According to r2SCAN, Au substituting for In (4-fold site) in Ba2Mg4In3Ga [C222] (1 in 9) has a near-Fermi-level density of states (DOS, window half-width ≈ 0.4 eV) of 0.555 states/eV per atom.